Within DFT (r2SCAN), an O atom (bonded to 2 Ga and 1 Zn; 3.89 Å from the defect) at an O vacancy with one H 3.6 Å away (charge -1; as H on metal; the missing O was bonded to 2 Ga and 1 Zn; the metals nearest to the vacant site are Ga at 1.5 Å, Ga at 1.6 Å, Zn at 2.1 Å, Ga at 3.2 Å and Ga at 3.2 Å) in Ga-Zn-O in the amorphous phase (Ga:Zn at. ratio 2:1) (remark: such values missed their lab check; a learned potential made the glass; metals trap two of the electrons; includes a lasting rearrangement of the glass) is found to have a quadrupole coupling C_Q of ¹⁷O of 6.12 MHz and a field-gradient asymmetry η of 0.34.
Within DFT (r2SCAN), an O atom (bonded to 3 In; 3.35 Å from the defect) at an O vacancy with one H 2.1 Å away (charge -1; as H on metal; the missing O was bonded to 2 In and 1 Ga; the metals nearest to the vacant site are Ga at 1.6 Å, In at 2.0 Å, In at 2.2 Å, In at 3.7 Å and Ga at 3.7 Å) in In-Ga-O in the amorphous phase (In:Ga at. ratio 1:1) (remark: such values missed their lab check; a learned potential made the glass; it may ionize in a larger cell; metals trap two of the electrons, and in HSE06 such forms are almost never as stable as charge +1) is found to have a quadrupole coupling C_Q of ¹⁷O of 5.83 MHz and a field-gradient asymmetry η of 0.34.
An O atom (bonded to 3 In and 1 Zn; 3.35 Å from the defect) at an O vacancy holding one H (charge -1; as H on metal; the missing O was bonded to 2 In and 2 Zn; nearest metals Zn at 1.9 Å, In at 1.9 Å, Zn at 2.1 Å, In at 2.4 Å and Zn at 2.7 Å) in In-Zn-O in the amorphous phase (In:Zn at. ratio 1:3) was studied in LAK on r²SCAN geometries (remark: such values missed their lab check; a learned potential made the glass; it may ionize in a larger cell; metals trap two of the electrons, and in HSE06 such forms are almost never as stable as charge +1; the sign means little, as η is near 1), where its quadrupole coupling C_Q of ¹⁷O equals -3.42 MHz.
An O atom (bonded to 3 In; 2.90 Å from the defect) at an O vacancy holding one H (charge +1; as H on metal; the missing O was bonded to 2 In and 1 Ga; nearest metals Ga at 1.9 Å, In at 2.3 Å, In at 2.6 Å, In at 3.2 Å and In at 3.4 Å) in In-Ga-O in the amorphous phase (In:Ga at. ratio 2:1) was studied in LAK on r²SCAN geometries (remark: such values missed their lab check; a learned potential made the glass), where its quadrupole coupling C_Q of ¹⁷O equals 3.91 MHz.
Within HSE06 on r²SCAN geometries, an O atom (bonded to 2 In and 1 Zn; to 2 In and 2 Zn without the defect; 3.18 Å from the defect) at an O vacancy (charge +2; the missing O was bonded to 1 In, 1 Ga and 2 Zn; nearest metals Zn at 2.6 Å, In at 2.6 Å, Ga at 2.7 Å, Zn at 2.8 Å and Ga at 3.2 Å) in amorphous multicomponent oxide with In, Ga and Zn cations in a mole ratio of 1:1:4 (remark: such values missed their lab check; a learned potential made the glass; the sign means little, as η is near 1) is found to have a quadrupole coupling C_Q of ¹⁷O of 4.42 MHz.
Within HSE06 on r²SCAN geometries, an O atom (bonded to 3 In and 1 Zn; 3.91 Å from the defect) at an O vacancy holding one H (charge -1; as H on metal; the missing O was bonded to 2 In and 2 Zn; nearest metals Zn at 1.7 Å, In at 1.9 Å, Zn at 2.2 Å, In at 2.4 Å and Zn at 3.3 Å) in amorphous multicomponent oxide with In, Ga and Zn cations in a mole ratio of 3:1:1 (remark: such values missed their lab check; a learned potential made the glass; it may ionize in a larger cell; metals trap two of the electrons, and in HSE06 such forms are almost never as stable as charge +1) is found to have a quadrupole coupling C_Q of ¹⁷O of -0.74 MHz.
Within DFT (r2SCAN), an O atom (bonded to 3 Ga at 1.81 to 2.10 Å) in In-Ga-O in the amorphous phase (In:Ga at. ratio 1:2) (defect-free, quenched sample 7) (remark: such values missed their lab check; a learned potential made the glass) is found to have a quadrupole coupling C_Q of ¹⁷O of 5.59 MHz and a field-gradient asymmetry η of 0.62.
Within LAK on r²SCAN geometries, an O atom (bonded to 2 In and 2 Zn; 2.77 Å from the defect) at interstitial H (charge +1; as a hydroxyl; nearest metals Ga at 2.4 Å, Ga at 2.5 Å, In at 2.6 Å, Ga at 2.7 Å and In at 3.0 Å) in amorphous multicomponent oxide with In, Ga and Zn cations in a mole ratio of 1:2:1 (remark: such values missed their lab check; a learned potential made the glass) is found to have a quadrupole coupling C_Q of ¹⁷O of -1.93 MHz.
Within LAK on r²SCAN geometries, an O atom (bonded to 2 Ga and 1 Zn; 3.57 Å from the defect) at an O vacancy holding one H (charge +1; as H on metal; the missing O was bonded to 2 Ga and 1 Zn; nearest metals Ga at 1.9 Å, Ga at 2.0 Å, Zn at 2.6 Å, Zn at 3.0 Å and Zn at 3.4 Å) in Ga-Zn-O in the amorphous phase (Ga:Zn at. ratio 1:5) (remark: such values missed their lab check; a learned potential made the glass) is found to have a quadrupole coupling C_Q of ¹⁷O of 5.00 MHz.
An O atom (bonded to 1 In and 2 Ga at 1.81 to 2.30 Å) in In-Ga-O in the amorphous phase (In:Ga at. ratio 1:5) (defect-free, quenched sample 3) was studied in DFT (r2SCAN) (remark: such values missed their lab check; a learned potential made the glass), where its quadrupole coupling C_Q of ¹⁷O equals 5.66 MHz and its field-gradient asymmetry η equals 0.44.
Within HSE06 on r²SCAN geometries, an O atom (bonded to 2 In and 2 Ga; to 2 In and 1 Ga without the defect; 3.13 Å from the defect) at an O vacancy holding one H (charge -1; as H on metal; the missing O was bonded to 2 In, 1 Ga and 1 Zn; nearest metals Zn at 1.8 Å, Ga at 2.0 Å, In at 2.2 Å, In at 2.6 Å and In at 3.3 Å) in amorphous multicomponent oxide with In, Ga and Zn cations in a mole ratio of 3:2:1 (remark: such values missed their lab check; a learned potential made the glass; it may ionize in a larger cell; metals trap two of the electrons, and in HSE06 such forms are almost never as stable as charge +1; includes a lasting rearrangement of the glass) is found to have a quadrupole coupling C_Q of ¹⁷O of 1.58 MHz.
Within DFT (r2SCAN), an O atom (bonded to 1 Ga and 2 Zn; 3.83 Å from the defect) at an O vacancy with two H 2.7 and 4.2 Å away (charge +2; as one H on metal and a hydroxyl; the missing O was bonded to 3 Ga; the metals nearest to the vacant site are Ga at 2.0 Å, Ga at 2.1 Å, Ga at 2.4 Å, Ga at 2.8 Å and Ga at 3.4 Å) in Ga-Zn-O in the amorphous phase (Ga:Zn at. ratio 5:1) (remark: such values missed their lab check; a learned potential made the glass) is found to have a quadrupole coupling C_Q of ¹⁷O of 4.69 MHz and a field-gradient asymmetry η of 0.73.